Calculated properties

Calculations on CaRhZn2 (R3m) with r2SCAN yield an in-plane ρ0 × λ (⊥ c) of 12.10 10⁻¹⁶ Ω m² and a c-axis resistivity–mean free path product of 28.11 10⁻¹⁶ Ω m².
Calculations on RuPdNi2Si2 (P4mm) with PBEsol yield an in-plane ρ0 × λ (⊥ c) of 30.29 10⁻¹⁶ Ω m², a c-axis resistivity–mean free path product of 20.25 10⁻¹⁶ Ω m² and a Voigt-Reuss-Hill Poisson ratio ν_VRH of 0.369.
Calculations on HfNiGa (I4mm) with r2SCAN+rVV10 yield an in-plane ρ0 × λ (⊥ c) of 8.751 10⁻¹⁶ Ω m² and a c-axis resistivity–mean free path product of 11.22 10⁻¹⁶ Ω m².
With PBEsol, we obtain for SrMgCuSi2 (I-4m2) an in-plane ρ0 × λ (⊥ c) of 19.27 10⁻¹⁶ Ω m², a c-axis resistivity–mean free path product of 23.04 10⁻¹⁶ Ω m², a Voigt-Reuss-Hill Poisson ratio ν_VRH of 0.210, an isotropic aggregate VP of 5.848 km/s, an isotropic aggregate VS of 3.543 km/s and a Debye temperature (elastic) of 435.9 K.
Calculations on delta-AuSn (P63/mmc) with r2SCAN yield an in-plane ρ0 × λ (⊥ c) of 10.74 10⁻¹⁶ Ω m² and a c-axis resistivity–mean free path product of 12.17 10⁻¹⁶ Ω m².
With r2SCAN, we obtain for Ni3Sb (I4/mmm) an in-plane ρ0 × λ (⊥ c) of 8.717 10⁻¹⁶ Ω m² and a c-axis resistivity–mean free path product of 6.647 10⁻¹⁶ Ω m².
Calculations on rock-salt HfN (biaxially strained by +2% in the (111) plane) with PBEsol yield an in-plane ρ0 × λ (⊥ c) of 6.792 10⁻¹⁶ Ω m², a c-axis resistivity–mean free path product of 6.908 10⁻¹⁶ Ω m², a strain-induced change in total energy of 13.38 meV atom⁻¹ and a mean in-plane stress (negative in compression) of 9.162 GPa.
Calculations on Ga2C (P-3m1) with PBEsol yield an in-plane ρ0 × λ (⊥ c) of 15.06 10⁻¹⁶ Ω m² and a c-axis resistivity–mean free path product of 12.23 10⁻¹⁶ Ω m².
Calculations on Zr2MoRh (P4/mmm) with r2SCAN yield an in-plane ρ0 × λ (⊥ c) of 9.946 10⁻¹⁶ Ω m² and a c-axis resistivity–mean free path product of 12.77 10⁻¹⁶ Ω m².
With PBEsol, we obtain for YPd2AlGa2 (P-3m1) an in-plane ρ0 × λ (⊥ c) of 10.17 10⁻¹⁶ Ω m², a c-axis resistivity–mean free path product of 13.71 10⁻¹⁶ Ω m², a Voigt-Reuss-Hill Poisson ratio ν_VRH of 0.340, an isotropic aggregate VP of 4.614 km/s, an isotropic aggregate VS of 2.272 km/s and a Debye temperature (elastic) of 293.4 K.
With r2SCAN, we obtain for HfTiSn2 (P4/mmm) (on the lattice of HfTiAl2) an in-plane ρ0 × λ (⊥ c) of 11.49 10⁻¹⁶ Ω m² and a c-axis resistivity–mean free path product of 12.36 10⁻¹⁶ Ω m².
With PBEsol, we obtain for MoRu3 (I4/mmm) an in-plane ρ0 × λ (⊥ c) of 5.976 10⁻¹⁶ Ω m² and a c-axis resistivity–mean free path product of 5.603 10⁻¹⁶ Ω m².